First-principles data

## Co3Al4 in R-3m, (0001) surface, 12.8 Å film
DFT-LDA results
electronic DOS in a window of about ±0.2 eV centered on the Fermi energy: 0.663 states/eV per atom

## GeSiC in I-4m2, (100) surface, 6.6 Å film
r2SCAN+D3(BJ) results
surface energy σ: 1.6 J/m^2